Sc$_4$CSe$_3$ (Cmmm); HSE06; bulk modulus B 99 GPa
VCo2Si3 (R3m), Ir substituting for Co (next to 5 Si and 3 V), 1 in 8; HSE06; ΔE$_{sub}$ -0.66 eV
Ni$_2$CuTeS$_5$ (Cm); HISS+SOC; calculated bandgap 0.00 eV
Co2ZnSi (Fm-3m), (110) surface, 5.9 Å film; r²SCAN; E$_{vac}$ − E$_F$ 4.94 eV